First-principles data

Formula; Symmetry; Method; Result
AlSnS₂ (aluminum tin sulfide); R-3m, No. 166; r2SCAN; calculated band gap with SOC 0.00 eV
ZnMn4O8; R-3m; r2SCAN+U shifted to the HSE06 gap; "calculated absorption onset relative to the band gap 0.48 eV; E_onset (direct absorption, α = 10/μm) 2.28 eV; direct optical absorption coefficient α at λ = 589 nm 2.8 per μm; ideal solar conversion efficiency of a 0.5 micron thick PV cell without phonon-assisted absorption 19.2 %"